First-principles data

According to hybrid DFT (HSE06), the v_O–v_O pair in alpha-quartz SiO2 (charge -1, spin 1/2, about C2 symmetry, nucleus: O with 2 Si at 1.61 Å, 3.67 Å from the atom with the most spin, mean of 2 alike) has a p-orbital spin population in the atom's PAW sphere of 0.002 electrons.

At the hybrid DFT (HSE06) level, the point defect La_Al in corundum (Al2O3) (charge +2, spin 1, about C1 symmetry, nucleus: O with 3 Al at 1.87 to 1.95 Å, 1 O at 2.12 Å and 1 La at 2.22 Å, 2.12 Å from the atom with the most spin) shows a p-orbital spin population in the atom's PAW sphere of 0.287 electrons.

At the hybrid DFT (HSE06) level, the v_Zn–Ga_Zn pair in InGaZnO4 (space group P2/m) (Ga and Zn ordered in rows, charge 0, spin 1/2, about Cs symmetry, nucleus: O with 3 In at 2.22 Å, with the most spin) (remark: this charge is never the stable one) shows a p-orbital spin population in the atom's PAW sphere of 0.683 electrons.

According to hybrid DFT (HSE06), Mg on Hf's site next to N on O's site in monoclinic HfO2 (space group P21/c) (charge +2, spin 1/2, on the O site with 3 Hf at a mean 2.08 Å, about C1 symmetry, nucleus: N with 2 O at 1.31 to 1.36 Å, 1 Mg at 2.03 Å and 1 Hf at 2.61 Å, part of the defect and with the most spin) has a p-orbital spin population in the atom's PAW sphere of 0.405 electrons.

At the hybrid DFT (HSE06) level, N on C's site next to a vacancy of Si in 3C-SiC (space group F-43m) (3C polytype, charge 0, spin 3/2, about C3v symmetry, nucleus: N with 3 Si at 1.78 Å, part of the defect, 3.45 Å from the atom with the most spin) (remark: a state with opposed spins is lower; not HSE06's ground state) shows a p-orbital spin population in the atom's PAW sphere of 0.038 electrons.

At the hybrid DFT (HSE06) level, the point defect v_Ti in anatase TiO2 (space group I4_1/amd) (charge 0, spin 1, about C1 symmetry, nucleus: O with 1 O at 1.21 Å, part of the defect and with the most spin) (remark: the state is in doubt) shows a p-orbital spin population in the atom's PAW sphere of 0.850 electrons.

At the hybrid DFT (HSE06) level, the point defect Si_N in wurtzite AlN (space group P6_3mc) (charge +1, spin 1, about Cs symmetry, nucleus: N with 4 Al at 1.86 to 1.90 Å, 3.04 Å from the atom with the most spin, mean of 2 alike) shows a p-orbital spin population in the atom's PAW sphere of 0.057 electrons.

At the hybrid DFT (HSE06) level, the H_i–C_O pair in beta-Ga2O3 (charge 0, spin 1/2, on the O site with 3 Ga at a mean 1.91 Å, about Cs symmetry, nucleus: O with 3 Ga at 1.84 to 1.94 Å, 3.0 Å from the atom with the most spin, mean of 2 alike) (remark: this charge is never the stable one) shows a p-orbital spin population in the atom's PAW sphere of 0.011 electrons.

At the hybrid DFT (HSE06) level, the point defect Al_Ti in tetragonal SrTiO3 (space group I4/mcm) (charge +1, spin 1, about C1 symmetry, nucleus: O with 1 Al at 1.89 Å, 1 Ti at 1.95 Å and 3 Sr at 2.77 to 2.82 Å, 2.61 Å from the atom with the most spin) (remark: some of the distortion may be the host's own) shows a p-orbital spin population in the atom's PAW sphere of 0.119 electrons.

According to hybrid DFT (HSE06), the v_O–v_Hf pair in HfZrO4 (space group Pc) (polar orthorhombic phase, Hf and Zr in alternate (001) planes, charge -3, spin 1/2, on the O site with 2 Hf and 1 Zr at a mean 2.11 Å, about C1 symmetry, nucleus: O with 1 Hf at 1.94 Å and 1 Zr at 1.99 Å, 3.07 Å from the atom with the most spin) has a p-orbital spin population in the atom's PAW sphere of 0.006 electrons.

According to hybrid DFT (HSE06), the v_N–P_N pair in α-GaN (charge 0, spin 1/2, about Cs symmetry, nucleus: N with 4 Ga at 1.93 to 1.97 Å, 4.69 Å from the atom with the most spin) has a p-orbital spin population in the atom's PAW sphere of 0.049 electrons.

According to hybrid DFT (HSE06), the v_Zn–N_O pair in wurtzite ZnO (space group P6_3mc) (charge 0, spin 1/2, about C1 symmetry, nucleus: N with 1 O at 1.37 Å and 2 Zn at 1.99 Å, part of the defect and with the most spin) (remark: this charge is never the stable one) has a p-orbital spin population in the atom's PAW sphere of 0.470 electrons.